DFT results

compound, symmetry, system, method, remark, result
Ga-on-Hf substitutional defect near the amorphous HfO2/amorphous InGaZn4O7 heterointerface, -, "0.7 Å from interface 1 in a-HfO2, coordinated by 5 O", HSE, one site in one model; a metastable level; the glass itself may hold the carrier; this method missed its lab check, transition level above valence band of amorphous InGaZn4O7 (+1/0) 1.50 eV; transition level below conduction band of amorphous InGaZn4O7 (+1/0) 0.97 eV; transition level above valence band of amorphous HfO2 (+1/0) 1.22 eV; transition level below conduction band of amorphous HfO2 (+1/0) 4.33 eV
the gas-phase dissociative electron attachment e⁻ + NH2F → NHF⁻ (as loosely held pieces) + H, -, -, CCSD(T)//ωB97X-D3(BJ), not checked against measurements, thermochemical threshold energy at 0 K 2.52 eV
cubic silicon, #227, "Mo_i at the interstitial-type Frank partial, Burgers vector 1/3⟨111⟩, line along ⟨110⟩, fault plane (111), core structure: 5/7 ring, with every atom fourfold, one defect per 15.4 Å of line", HSE06 on r²SCAN geometries, the same calculation in r2SCAN missed its lab check, "binding energy to the dislocation (positive if they attract, Fermi level 0.19 eV above the valence band) 0.85 eV; binding energy to the dislocation (positive if they attract, Fermi level 0.8 eV above the valence band) 0.86 eV"
the reaction Ru(C6H6)(tmm)(g) + 4 (CH3)2NNH2(g) → Ru(s) + C6H6(g) + 4 CH3NCH2(g) + 4 HCN(g) + 7 H2(g), -, tmm: trimethylenemethane, RPBE//rev-vdW-DF2, "this method missed its lab check, putting depositions too far uphill", electronic reaction energy 4.03 eV; reaction free energy with each gas at 1 bar (200 °C) -5.56 eV; reaction free energy with each gas at 1 bar (300 °C) -7.14 eV; reaction free energy with each gas at 1 bar (400 °C) -8.75 eV
an isolated pair of neutral Sr and Lu atoms, -, "lowest electronic state found, the interaction energy over the bare nuclei's repulsion", scalar-relativistic r²SCAN, not checked against measurements, screening function (2.4 Å apart) 7.23e-05; screening function (2.6 Å apart) 2.28e-05; screening function (2.8 Å apart) -1.07e-05; screening function (3 Å apart) -2.99e-05
"W(110) surface, no adsorbates or surface termination groups", -, "reaction B2H6 → H* + B2H5* (dissociative adsorption), 1.13 nm² slab cell", r²SCAN+rVV10, this method missed its lab check on barriers; a higher saddle may lie on the way; a lower path may exist; other bonds change too; the saddle covers only a later part of the step, activation barrier (from the start of the path) 0.03 eV; transition-state energy (relative to the separated reactants) -1.56 eV; reverse barrier 0.83 eV
reaction Y(NH2)2⁺(g) → Y(NH2)(g) + NH2⁺(g), -, -, ωB97M-V//ωB97X-D3(BJ), not checked against measurements, dissociation energy at 0 K 9.27 eV
a-Ga2O3, -, "O atom (neighbours Ga at 1.82 Å (which has 4 O), Ga at 1.92 Å (5 O), Ga at 1.93 Å (6 O); 2.81 Å from the defect) at an O vacancy (charge +1; the missing O was bonded to 3 Ga; nearest metals Ga at 1.9 Å, Ga at 2.0 Å, Ga at 2.2 Å, Ga at 3.1 Å and Ga at 3.3 Å)", r²SCAN, a learned potential made the glass; this form is never the stable one in HSE06, net s spin on the atom (in its PAW sphere) 0.005 electrons; net p spin on the atom (in its PAW sphere) 0.042 electrons
regular C-C bond near the interface of SiO2 with the (0001) and (000-1) faces of 4H-SiC (model 4), -, "1.1 Å into the 4H-SiC from interface 1, the Si face, (0001), of 4H-SiC against SiO2, at a site bonded to 1 C + 3 Si", TASK, one site in one model; a metastable level in HSE06; the defect moves or rebonds away from this site; the same calculation in HSE06 missed its lab check, transition level above valence band of 4H-SiC (+2/+1) 0.76 eV
the gas-phase dissociative electron attachment e⁻ + TaHCl4 → TaHCl3 + Cl⁻, -, -, PBE0-D3(BJ)//ωB97X-D3(BJ), not checked against measurements, thermochemical threshold energy at 0 K 0.48 eV
the gas-phase reaction PCl2I → PCl2 + I, -, -, a collision-limit estimate on ωB97M(2)//PBE0-D3(BJ), not checked against measurements, log10 of an upper bound on the high-pressure rate constant in s⁻¹ (200 °C) -4.4; log10 of an upper bound on the high-pressure rate constant in s⁻¹ (300 °C) -0.8; log10 of an upper bound on the high-pressure rate constant in s⁻¹ (400 °C) 1.7
the intermediate in the aqueous cleavage of the Si-O bond of Si(OSiH3)(OH)2-OSiH3 (a cluster model of SiO2) by NH2OH (by its O), -, "3 further explicit waters, etchant at 1 mol/L, associative path; at this point: adduct", ωB97M-V/SMD//B3LYP-D4, -, Si-O Wiberg bond order (bond to the leaving group) 0.57; intrinsic atomic orbital charge on the central Si 1.85 e; intrinsic atomic orbital charge on the leaving O -1.03 e
amorphous In-Ga-Zn oxide (In:Ga:Zn = 1:3:2), -, "Zn atom (bonded to 5 O; 3.87 Å from the defect) at an O vacancy (charge +2; the missing O was bonded to 1 In, 1 Ga and 1 Zn; nearest metals Zn at 1.7 Å, Ga at 2.0 Å, In at 2.3 Å, Ga at 2.6 Å and Ga at 2.8 Å)", HSE06 on r²SCAN geometries, such values missed their lab check; a learned potential made the glass, quadrupole coupling C_Q of ⁶⁷Zn -21.5 MHz
amorphous indium gallium zinc oxide with an atomic ratio of In:Ga:Zn = 3:1:1, -, "O atom (bonded to 3 In; 3.68 Å from the defect) at an O vacancy (charge +2; the missing O was bonded to 2 In and 1 Ga; nearest metals Ga at 1.9 Å, In at 2.2 Å, In at 2.2 Å, In at 3.4 Å and In at 3.8 Å)", HSE06 on r²SCAN geometries, such values missed their lab check; a learned potential made the glass; includes a lasting rearrangement of the glass, quadrupole coupling C_Q of ¹⁷O 4.31 MHz
solid Sc(C5Me5)2(CH2SiMe3) (CH2SiMe3 has SMILES C[Si](C)(C)[CH2-]), -, "molecular crystal, SG P21/c, 4 f.u./primitive cell", r²SCAN+rVV10//rev-vdW-DF2, the same calculation in rev-vdW-DF2 missed its lab check on differences between like compounds, static sublimation energy (no vibrations) 144.8 kJ/mol; sublimation enthalpy at 298 K (estimated as the static energy minus 2RT) 139.9 kJ/mol
"freestanding HfO2 membrane with (001) faces and 12 cation layers, derived from the polar oIII polymorph (Pca2_1)", -, "bare slab, polar direction along c, face labels follow the polarization of the bulk-truncated structure", one-shot HSE06 on r²SCAN+rVV10 orbitals and geometries, "not checked against measurements; the film left that phase as it relaxed, and what it became depends on the search; the phase may yet survive in DFT; a lower form may have been missed", "excess energy per surface area (mean of both faces, relative to the crystal) 1.486 J/m²; energy relative to the bulk monoclinic (P21/c) phase 274.4 meV per cation"
monoclinic zirconia, #14, "osmium-on-zirconium substitution (Os_Zr), net spin moment: 1 μB for charge +3, 2 μB for charge +2", HSE, such values missed their lab check, emission width at 0 K (electron capture at charge +3) 0.52 eV
α-cristobalite SiO2(101) with 4.9 single silanols per nm², -, "band of the Si-O stretch of OH bonded to Si (mixed with the bend of OH bonded to Si; one mode per cell) at the reacting site after the step O-HfCl3* + H2O → O-HfCl2(OH)* + HCl (earlier: HfCl4 binds at O-H and loses Cl as HCl), 1.6 nm² cell", r²SCAN+rVV10, such values missed their lab check in r2SCAN+rVV10; the product may have lower forms, harmonic wavenumber 926 cm-1
hydrogenated amorphous silicon carbon nitride (SiCN:H) with 39 at.% H (model composition Si36N22C28H54), -, "one H2 molecule, lowest-energy interstitial site of one cell, centre 2.4 Å from the nearest pristine host atom, shortest nonbonded contact H···H 2.39 Å", PBE0-D3(BJ) on r²SCAN+rVV10 geometries, not checked against measurements; the glass is a bond-switching model, "solution energy (from the free gas, negative if bound) -0.16 eV"
gas-phase dissociative ionization e⁻ + SbMe2(NCO) → SbMe(NCO)⁺ + CH3 + 2 e⁻, -, -, r²SCAN-D4//ωB97X-D3(BJ), not checked against measurements, thermochemical threshold energy at 0 K 10.10 eV
clean (100)-oriented TiN surface, -, "N atom (in C2H6N; bonded to 2 C, and to Ti of the surface) of the adsorbed product of the step HfCp(NMe2)3 → Hf(C5H5)(NMe2)2* + NMe2*, surface concentration Γ = 0.86 nm⁻²", r²SCAN on r²SCAN+rVV10 geometries, the program warned about the relaxation's electronic state; the product may have lower forms; the hole is probably overscreened in this small cell, "Bader charge of N (with the core hole, counting its charge) -1.19 e; adsorbate's gain of Bader electrons with the core hole (which overstates the charge transfer) 0.59"
a-InGaO (In:Ga = 1:1), -, "O atom (bonded to 2 In and 2 Ga at 1.85 to 2.36 Å), pristine, quenched model 1", LAK on r²SCAN geometries, such values missed their lab check; a learned potential made the glass, quadrupole coupling C_Q of ¹⁷O 2.71 MHz
orthorhombic GeAsSe, #52, silicon-on-selenium substitution (Si_Se), DD-RSH-CAM, a further charge may be stable, highest stable charge 2 e; lowest stable charge -2 e
gas-phase reaction Co(iPr-amd)2 → Co(iPr-amd)(CH3) + CH3CH(CH3)NCNCH(CH3)CH3, -, "iPr-amd: N,N'-diisopropylacetamidinate", PBE0-D3(BJ), "a bond opens before this saddle, over an unknown barrier", magnitude of the transition state's imaginary frequency 404 cm-1; C-C distance in the transition state (breaking bond) 2.218 Å; Co-N distance in the transition state (breaking bond) 3.621 Å; Co-C distance in the transition state (forming bond) 2.128 Å